DFT results

AlCa3N (space group P6_3/mmc) was studied in PBE, where its volume equals 25.3 Å³/atom.
CsBr3 (space group Pnma) was studied in r2SCAN+rVV10, where its volume equals 37.9 Å³/atom.